Crystal & Case & Theory & Distance between the central In atom and a coordinating F atom [Å] & Distance between the indium and nitrogen atoms [Å] & Minimum bond angle θ(F–In–F) [degrees] & θ_max(F–In–F) [degrees] & Smallest ∠(F–In–N) [degrees] & Maximum F-In-N angle [degrees] \\
\hline
gaseous InF3(NHMe2) & name: (dimethylamine)trifluoroindium & ωB97X-D3(BJ) & 1.957 & 2.229 & 117 & 119 & 96 & 100 \\